Computed values

When a free-standing (101) slab of polar orthorhombic (Pca21) ZrO2 with 8 cation layers (P ∥ c, 1 × (3 O → 2 N) on each face per 37 Å² cell, ± faces defined by the as-cut P) is calculated with r²SCAN on r²SCAN+rVV10 geometries (remark: not checked against measurements; the film left that phase as it relaxed, and what it became depends on the search), the vacuum level at the polarization's positive face minus that at its negative face is 0.01 eV.